Computed values

Formula & Symmetry & Case & Functional & Remark & Result \\
\hline
4H-silicon carbide & P6_3mc & Ge-Ti pair (Ge_{Si}–Ti_{Si}), first defect on the hexagonal (h) and second on the cubic (k) Si site, net magnetic moment 0 μB when the charge is 0 and 1 μB when it is -1 & HSE06 & the pair isn't bound at some charges & offset ΔQ of the potential energy curve minima for charge states 0 and -1 0.89 amu^½ Å; largest single-atom relaxation between charge states 0 and -1 0.09 Å \\
polar orthorhombic hafnium dioxide & Pca2_1 & N substitutional on O (N_{O}), O sublattice position coordinated by 3 Hf atoms, mean separation 2.10 Å, total spin magnetization 0 μB (charge state +1), 1 μB (charge state 0) & DD-r2SCAN & - & offset ΔQ of the potential energy curve minima for charge states +1 and 0 6.13 amu^½ Å; largest single-atom relaxation between charge states +1 and 0 0.83 Å \\
β-silicon nitride & - & C-C pair (C_{Si}–C_{Si}), M_tot = 0 μ_B at q = -2, M_tot = 1 μ_B at q = -3, metastable state at q = -2 & HSE06 & it has rearranged away from the named sites; one charge is never the lowest (negative U) & offset ΔQ of the potential energy curve minima for charge states -2 and -3 3.89 amu^½ Å; largest single-atom relaxation between charge states -2 and -3 0.81 Å \\